At the PBEsol level, V_S^{0} (3-fold site) in a sheet of Cd2SbPS6 (simulation box of 30 atoms) shows a calculated largest eigenvalue gap in the neighborhood of the Fermi level of 1.437 eV and a calculated energy of the lowest unoccupied state relative to the highest occupied state of 1.437 eV.
According to PBEsol, Cd2Zn2S3Se (space group No. 156) has a calculated largest eigenvalue gap in the neighborhood of the Fermi level of 0.656 eV and a calculated energy of the lowest unoccupied state relative to the highest occupied state of 0.656 eV.